Calculated properties

Task: estimate the r2SCAN result for neutral antisite Al on the Ga sublattice (site 3 of 4) in ordered In0.375Ga0.5Al0.125Sb in Cm, no. 8 (48-atom host supercell).
Answer: mean radial displacement of the defect's first coordination shell (positive outward) 0.010 Å and largest atomic shift in the host crystal 0.011 Å

Q: What does r2SCAN give for a neutral S monovacancy (site 1 of 4) in ordered Hg0.2Zn0.8S0.8Se0.2 in Cm, no. 8 (30-atom host supercell)?
A: The mean radial displacement of the defect's first coordination shell (positive outward) is -0.068 Å and the largest atomic shift in the host crystal is 0.678 Å.

Task: estimate the r2SCAN result for a neutral Ga monovacancy (site 4 of 7) in ordered Ga0.875Al0.125As0.875Sb0.125 in R3m, no. 160 (48-atom host supercell).
Answer: mean radial displacement of the defect's first coordination shell (positive outward) -0.171 Å and largest atomic shift in the host crystal 0.189 Å

Q: What does r2SCAN+rVV10 give for a neutral Mo-on-Te antisite (site 1 of 3) in MoSTe in P3m1 (36-atom cell) (remark: doubtful: the result may have an error that comes from the set-up or the analysis)?
A: The mean radial displacement of the defect's first coordination shell (positive outward) is -0.018 Å.

Task: estimate the r2SCAN result for neutral antisite Hg on the Cd sublattice (next to 4 Te) in HgCd2SeTe2 in P3m1, no. 156 (36-atom host supercell).
Answer: mean radial displacement of the defect's first coordination shell (positive outward) 0.007 Å and largest atomic shift in the host crystal 0.010 Å

Q: What does r2SCAN give for a neutral Ag monovacancy (site 2 of 4) in Al3Ag8 in C2/m, no. 12 (33-atom host supercell)?
A: The mean radial displacement of the defect's first coordination shell (positive outward) is -0.050 Å and the largest atomic shift in the host crystal is 0.210 Å.

Task: estimate the r2SCAN result for a neutral Nb monovacancy in barium metaniobate in C2/m, no. 12 (27-atom host supercell).
Answer: mean radial displacement of the defect's first coordination shell (positive outward) -0.091 Å and largest atomic shift in the host crystal 1.176 Å

Q: What does r2SCAN give for a neutral N monovacancy (site 2 of 7) in InSc5YN7 in Cm, no. 8 (28-atom host supercell)?
A: The mean radial displacement of the defect's first coordination shell (positive outward) is 0.075 Å and the largest atomic shift in the host crystal is 0.166 Å.